Simulation summary

compound & symmetry & system & functional & remark & (2+/+) thermodynamic transition level above the valence band edge [eV] & (2+/+) thermodynamic transition level below the conduction band edge [eV] \\
\hline
In3AlAs4 & P-43m & Pt on Al's site, an ordered alloy & HSE06 hybrid DFT & spin-orbit coupling matters here, and is left out; less sure for a partly filled d or f shell; a charge may not be stable; a lower state may be missing & 0.01 & 1.02 \\